Computed values

Within r2SCAN with HSE06 band edges, P on the S site in orthorhombic Th2S5 (space group Pbcn) (Wyckoff 8d, x = 0.1, y = 0.4, z = 0.15) is found to have an emission linewidth at 300 K for electron capture by the 0 charge state of 0.38 eV.